DFT results

Crystal	Space group	Case	Functional	Remark	Result
monoclinic hafnium oxide	P2_1/c	phosphorus atom occupying an oxygen lattice site, on O bonded to 4 Hf at 2.20 Å on average, magnetization 0 μB per cell at charge +5 and 1 μB per cell at charge +4, not the lowest-energy form at charge +5	HISS	it has rearranged away from the named sites; one charge is never the lowest (negative U); an unsure charge correction; one vibration describes it poorly; the host also self-traps holes; such barriers missed their lab check, and real ones can be far lower	classical hole capture barrier at charge +4 from the configuration coordinate diagram 0.08 eV; ΔE_b for h⁺ capture (Marcus), initial charge state +4 0.01 eV
sandwich of non-crystalline SiO2 between ruthenium (0001) slabs enriched in oxygen by 1.1 atoms per nm²	-	Ru atom (bonded to 1 Si at 2.34 Å and 9 Ru at 2.54 to 2.74 Å; in the electrode's outer plane) in a stack	PBEsol ΔSCF on r²SCAN geometries	atoms' shifts narrowly missed their lab check; one small model of the interface	Ru 3d core-level shift relative to the free RuO4 molecule (solid BE from E_F, molecular BE from E_vac) -14.91 eV; Ru 3d BE shift vs. the electrode-interior average -0.32 eV; initial-state contribution to the Ru 3d core-level shift relative to the mean line inside the electrode -0.35 eV; final-state relaxation contribution to the Ru 3d binding-energy shift with respect to the average line inside the electrode 0.03 eV
β-Si3N4(0001) with surface densities of 6.0 nm⁻² for NH2 and 6.0 nm⁻² for NH	-	band of the symmetric C-H stretch of CH3 bonded to Si (2 modes per cell) at the reacting site after the step N-H* + SiMe3Cl → N-SiMe2Cl* + CH4, A_cell = 1.5 nm²	rev-vdW-DF2	the product may have lower forms	mean length of the bonds involved in the stretch 1.103 angstrom
SrTiO3 in the perovskite structure with 1 La and 1 Al substituting for Sr and Ti, respectively, per 4 f.u.	-	lowest-energy arrangement considered, +2% biaxial epitaxial strain, (111) film, SG P1	DFT (PBEsol)	not checked against measurements; for one orientation of the dopants	computed bandgap energy 2.13 eV
Mo5As4	I4/m	r2SCAN-optimized geometry	HSE06 + Boltzmann transport with a constant mean free path	the same calculation in r2SCAN missed its lab check; a component's sign depends on the scattering that is assumed; so anisotropic that a polycrystal's value can lie far from the mean	ordinary R_H (B ∥ a, B → 0, 295 K) -3.11 ×10⁻¹⁰ m³/C; ordinary Hall resistivity per unit field ρ_H/B at 295 K for weak B along c (negative for electron-like conduction) 6.04 ×10⁻¹⁰ m³/C; direction-averaged initial slope dρ_H/dB of the ordinary Hall resistivity at 295 K (negative if electron-like) -0.059 ×10⁻¹⁰ m³/C
α-quartz SiO2(0001) with a geminal silanol density of 9.7 nm⁻²	-	Cl atom (bonded to Ta; Cl-Ta 2.31 Å; one of 4 alike) of intact adsorbed TaCl5, coverage 0.70 × 10¹⁴ cm⁻²	r²SCAN ΔSCF on r²SCAN+rVV10 geometries	its lab check passed, but had no case like this	Cl 2p3/2 XPS binding energy referred to the vacuum level of the surface before adsorption and calibrated to a single measured peak 204.75 eV
amorphous InGaZnO4 cooled from the melt at 3 K/ps	-	In atom (neighbours O at 2.05, 2.11, 2.17, 2.18 and 2.25 Å; nearest metal Zn at 3.09 Å; 4.02 Å from the defect) at interstitial H (charge 0; as H on metal; nearest metals In at 2.0 Å, Ga at 2.1 Å, Ga at 2.7 Å, Ga at 2.7 Å and In at 2.8 Å)	LAK on r²SCAN geometries	a learned potential made the glass; the structure isn't a minimum in HSE06; the isotropic part lacks core polarization; this form is never the stable one in HSE06	¹¹⁵In hyperfine tensor average (A_xx + A_yy + A_zz)/3 -25.0 MHz; principal hyperfine parameter A_ii of ¹¹⁵In (smallest in magnitude) -24.0 MHz; intermediate-magnitude principal value of the ¹¹⁵In hyperfine tensor -25.5 MHz; principal hyperfine parameter A_ii of ¹¹⁵In (largest in magnitude) -25.6 MHz
baddeleyite (zirconia)	-	iron atom occupying a zirconium lattice site, lowest-energy configuration for each charge state	HSE06 hybrid DFT	the supercell may bias an open shell's anisotropy; not checked against measurements	change in defect formation energy at -1.5% volumetric strain under hydrostatic deformation, charge state -2, Fermi level at the VBM 53 meV; change in defect formation energy at +1.5% volumetric strain under hydrostatic deformation, charge state -2, Fermi level at the VBM -25 meV; strain-induced shift in formation energy under -2% in-plane biaxial strain on (001), q = -2, E_F = E_VBM 239 meV; strain-induced shift in formation energy under +2% in-plane biaxial strain on (001), q = -2, E_F = E_VBM -177 meV; formation energy relative to the unstrained crystal at -1% strain under [100] uniaxial stress, charge -2, Fermi energy at the valence band edge 84 meV; formation energy relative to the unstrained crystal at +1% strain under [100] uniaxial stress, charge -2, Fermi energy at the valence band edge -83 meV
the hcp Ru(0001) / 15.9 O atoms per nm² / fcc Rh(111) junction	-	listed from the bottom up, strained by up to 0.3%, close-packed rows parallel	DFT (PBEsol)	the same calculation in r2SCAN missed its lab check; an idealized interface	lowest work of separation over all cuts 1.24 J/m2
gas-phase reaction TiF4(NHMe2) → TiF4 + HNMe2	-	-	a collision-limit estimate on ωB97M(2)//PBE0-D3(BJ)	not checked against measurements	log10 of an upper bound on the high-pressure rate constant in s⁻¹ at 200 °C 7.6; log10 of an upper bound on the high-pressure rate constant in s⁻¹ at 300 °C 9.5; log10 of an upper bound on the high-pressure rate constant in s⁻¹ at 400 °C 10.7
a shorted capacitor of wurtzite AlN (0001) between Ni-ended NiSi2(001) electrodes	-	8 cation planes thick, fluorite-type NiSi2 strained to fit the film, abrupt single-domain model, at the interface that the polarization points away from	r²SCAN+rVV10	not checked against measurements; an electrode reconstructed	interfacial Al–Ni contact density (Al in the film, Ni in the electrode) 5.3 per nm²; shortest distance from a film aluminum atom to an electrode nickel atom 2.77 angstrom; average contact length d_avg from aluminum in the film to nickel in the electrode 2.81 angstrom
Si(111), with one Br on each top Si atom	-	etch step (*Si)3SiBr + Br(g) → (*Si)2SiBr2 + *Si• (Br• breaking the Si-Si back bond), 1.15 nm² cell	r²SCAN+rVV10	without the halogen atom's spin-orbit coupling	ΔZPE of adsorption before reaction 0 eV
2H-MoSe2 (P63/mmc) with V on 3.12% of the Mo sites (5.0×10²⁰ cm⁻³)	-	bulk layered crystal, periodic array of neutral dopants, at the undoped r2SCAN+rVV10 lattice, no spin-orbit coupling	TASK on r²SCAN+rVV10 geometries	not checked against measurements; the sampled k-points may miss some valleys	height of the valence-band maximum (VBM) above the Fermi energy 0.208 eV; distance of the Fermi level below the bottom of the conduction band 1.384 eV
zinc blende Si0.5Ge0.5	-	boron at an interstitial site, ordered compound, not a random alloy, M_tot(q = 0) = 1 μB, M_tot(q = -1) = 0 μB, q = -1 in a local, not global, energy minimum	HSE06 hybrid DFT	one charge is never the lowest (negative U); a lower electronic state was found; such energies were too low in their lab check	vertical excitation energy from the defect level to the CBM, initial charge state -1 0.44 eV; vertical luminescence energy for valence-band hole capture, initial defect charge -1 0.65 eV
lone chlorine adatom on monolayer WSe2	-	-	transition-state theory on r²SCAN+rVV10	this method missed its lab check on barriers; the prefactor is assumed, and may be tenfold off	adatom hop rate per path along the easy diffusion direction at 25 °C 3.9e+10 s⁻¹; adatom hop rate per path along the easy diffusion direction at 100 °C 1.4e+11 s⁻¹
thermal IrAl ALD sequence IrH(PF3)4/purge/Al(CH3CH(CH2)CH3)3/purge on Al/Ir-terminated IrAl(110)	-	doses: 10 Pa for 2 s then 100 Pa for 10 s, with 5 s purges	a mean-field microkinetic model on optB88-vdW//rev-vdW-DF2 (worse than guessing on published processes)	this model missed its lab check; growth from the precursor alone may be false; no growth of IrAl, with solid C favoured; that may be false, as this functional puts deposition too far uphill; the co-reactant alone keeps depositing its own metal; not yet steady	net growth per cycle (GPC) of Al at 300 °C 0.041 atoms/nm²; net growth per cycle (GPC) of Ir at 300 °C 0.00 atoms/nm²